2H-NbS₂ (space group P6₃/mmc, #194), Se_Nb center, substitution level 1/8; rev-vdW-DF2 (remark: doubtful: the cells may differ in a second way, such as a distortion that only some of them made, so their differences needn't come from the stated change); density of states within about 0.4 eV of the Fermi level: 0.558 states/eV per atom
CuZnBi intermetallic, Sn_Bi center in a sheet, substitution level 1/8; r²SCAN; substitution energy: 0.2 eV